Calculated properties

PBE0-D3(BJ)/SMD//B3LYP-D4 gives Nb–O bond cleavage in NbO(OH)2-ONbO(OH)2 (a cluster model of Nb2O5) by HCl in aqueous solution (with 3 extra waters treated explicitly, 1 mol L⁻¹ preassembled etchant, metal first coordinates the incoming group) (remark: this method missed its lab check; includes the metal's uptake of water; the metal may hold too few waters; forms with a further bridge, which can be much lower, were left out) a free energy of the pre-reaction complex with respect to the isolated reactants at 25 °C of -19.9 kJ/mol, a Gibbs free energy change at 25 °C from the separated reactants to transition state 1 (Nb-Cl bond-forming step) of -5.1 kJ/mol, a relative free energy ΔG of IM1 at 25 °C (bond still intact, new ligand other than water at the metal centre, separated reactants taken as zero) of -27.7 kJ/mol, a free energy of the second transition state (2 hydrogen transfers) with respect to the isolated reactants at 25 °C of 15.8 kJ/mol, a Gibbs energy of the 2nd intermediate with respect to the infinitely separated reactants at 25 °C (bond retained, new group other than water coordinated to the metal) of -7.8 kJ/mol and a Gibbs free energy of TS3 (Nb-O bond cleavage) relative to the separated reactants at 25 °C of 12.5 kJ/mol.

r2SCAN gives a single Si self-diffusion hop by the vacancy mechanism in TiSi2 [Fddd] (jump vector 0.5a + -0.18b + 0c, length 2.79 Å, where a is the shortest and c the longest cell edge) (remark: not checked against measurements) a saddle-point energy relative to the initial state of 0.40 eV.

DLPNO-CCSD(T)/CBS//B3LYP-D4 plus ωB97M-V/SMD solvation gives the aqueous cleavage of the Si-O bond of SiF3-OSiH3 (a cluster model of SiO2) by water (helped by F⁻) (3 further explicit waters, etchant at 1 mol/L, associative path) (remark: this method missed its lab check; no saddle was found, so a constrained structure stands in for it; in ωB97M-V/SMD it lies below a neighboring minimum, so is no barrier from that side) a Gibbs free energy change at 25 °C from the separated reactants to transition state 1 (Si-F bond-forming step) of 19.4 kJ/mol.

transition-state theory on rev-vdW-DF2//r²SCAN+rVV10 gives HfCl4 adsorbed on a full inhibitor layer of acetic acid (bound by AcOH + OH* → C2H3O2* + H2O; 4.1 per nm²), less one molecule per cell, on amorphous TiO2 with 4.1 OH per nm² (1.46 nm² cell) (remark: not checked against measurements; one patch of a glass that a learned potential made; with estimated vibrations) an Arrhenius activation energy Ea,des for desorption of the intact molecule, T = 250 °C of 1.02 eV, a log10 of the molecular desorption rate constant in s⁻¹ at 150 °C of 5.3, a log10 of the molecular desorption rate constant in s⁻¹ at 250 °C of 7.6 and a log10 of the molecular desorption rate constant in s⁻¹ at 350 °C of 9.1.

harmonic transition-state theory on optB88-vdW//rev-vdW-DF2 predicts that the reaction tmm* → CH2C(CH)CH2* + H* on Ru(10-11) (tmm: trimethylenemethane) (remark: the same calculation in rev-vdW-DF2 missed its lab check on barriers) has a log10 of the forward rate constant in s⁻¹ at 200 °C of 8.5, a log10 of the forward rate constant in s⁻¹ at 300 °C of 9.3, a log10 of the forward rate constant in s⁻¹ at 400 °C of 9.9 and a log10 of the reverse rate constant in s⁻¹ at 300 °C, per site at unit coverages of 7.9.

r²SCAN-D4/SMD//B3LYP-D4 predicts that aqueous-phase Si–H scission of SiH3-H by HF (plus 3 explicit H2O, etchant conc. 1 M, proceeding associatively) (remark: this method missed its lab check; the change with temperature is unreliable) has a lg(k/s⁻¹) per bond from Eyring theory at 80 °C and c(etchant) = 1 mol/L of 0.4.

transition-state theory on r²SCAN+rVV10 gives the reaction O-H* + Hf(NMe2)4 → O-Hf(NMe2)3* + HNMe2 (Hf(NMe2)4 = tetrakis(dimethylamido)hafnium) at a full inhibitor layer of bis(dimethylamino)dimethylsilane (bound by SiMe2(NMe2)2 + H* → SiC4H12N* + C2H7N; 1.8 per nm²) on amorphous Al2O3 with 7.2 OH per nm² (1.11 nm² cell, gas at 10 Pa) (remark: not checked against measurements; one patch of a glass that a learned potential made; the slab has a lower form; the top may be a constrained point on the way into the layer; with estimated vibrations) a log10(net TOF / s⁻¹) at 150 °C, without competing reactions of -3.7, a log10(net TOF / s⁻¹) at 250 °C, without competing reactions of -4.3 and a log10(net TOF / s⁻¹) at 350 °C, without competing reactions of -4.8.

r²SCAN+rVV10 gives Hf0.5Zr0.5O2 in the tetragonal P42/nmc structure with V replacing 12.5% of the cations and N replacing 6.25% of the anions (0 GPa, Hf14Zr14V4O60N4 quasirandom supercell, single configuration) (remark: not checked against measurements; the tetragonal cell is distorted, and is tetragonal only on average) a Hill-averaged bulk modulus of 155 GPa and an arithmetic mean of the Voigt and Reuss shear moduli of 45 GPa.

HSE06 predicts that single O adatom on a freestanding 1T-SnSe2 monolayer (remark: the defect holds the carrier little better than the perfect sheet does; the same atoms are lower as another defect; one charge is never the lowest in HSE06 (negative U); such values missed their lab check) has a (+/0) CTL above the VBM of -0.03 eV, a (+/0) CTL below the CBM of 1.55 eV and a (+1/0) charge transition level relative to the vacuum level of -6.61 eV.

HSE06 on r²SCAN geometries gives an H atom (neighbours Ga at 1.64 Å (which has 3 O), In at 1.92 Å (5 O); nearest O at 2.66 and 2.77 Å) at an O vacancy holding one H (charge +1; as H on metal; the missing O was bonded to 2 In and 1 Ga; nearest metals Ga at 1.6 Å, In at 2.1 Å, In at 2.9 Å, In at 3.1 Å and Ga at 3.2 Å) in amorphous mixed oxide of indium, gallium and zinc in the atomic proportions 4:2:3 (remark: such values missed their lab check, which had only other elements; a learned potential made the glass) a ²H quadrupole coupling constant C_Q of 0.079 MHz and an electric-field-gradient (EFG) asymmetry η of 0.20.

ωB97X-D3(BJ) gives the TS of the ligand exchange Co(CH2CHCH2)(CO)3(g) + BH3(g) → CoH(CO)3(g) + BH2CH2CHCH2(g) (elementary reaction 1 of 2 in the spin-singlet route) a separation of the boron and carbon atoms between which the reaction forms a bond of 1.86 Å and a B-C Mayer bond order (bond formed by the reaction) of 0.64.

r2SCAN predicts that Ca_i in Si (M_tot = 0 μ_B at q = +2, M_tot = 1 μ_B at q = +1) (remark: depends on the cell's size; this method missed its lab check) has a (2+/+) CTL above the VBM of 0.55 eV and a (2+/+) CTL below the CBM of 0.22 eV.